Calculated properties

HfPtGe2 (Pmn2_1), (010) facet, 11.5 Å thick film / DFT (PBEsol) / surface energy 1.43 J/m²
Ba2OS (P3m1), (11-20) facet, 4.6 Å thick film / DFT-LDA (remark: doubtful: it includes the strain energy of another functional's geometry) / surface energy 0.30 J/m²
ordered NbAs0.5P0.5 (Imm2), (010) facet, 5.2 Å thick film / PET-OMat-S (machine-learned potential) / surface energy 2.36 J/m²
cubic AlSb, (110) facet, 17.4 Å thick film / DFT (PBEsol) / surface energy 0.64 J/m²
Sc3InAlN5 (I4mm), (110) facet, 6.7 Å thick film / PET-MAD-S 1.6 (machine-learned potential) / surface energy 1.16 J/m²
LuAuSn (F-43m), (110) facet, 11.6 Å thick film / DFT (PBE) (remark: doubtful: it includes the strain energy of another functional's geometry) / surface energy 1.18 J/m²
CuPt-ordered GaAlAs2 (R3m), (11-20) surface, 16.0 Å film / optB88-vdW (remark: doubtful: it includes the strain energy of another functional's geometry) / surface energy 0.84 J/m²
W2MoGeSi5 (Cm), (010) surface, 9.1 Å film / r2SCAN meta-GGA (remark: doubtful: it includes the strain energy of another functional's geometry) / surface energy 2.25 J/m²